First-principles data

Li₂PNO₆ (R32)
functional: r²SCANh
calculated widest gap in the density of states around E_F: 4.299 eV
calculated ε(lowest unoccupied) − ε(highest occupied): 4.299 eV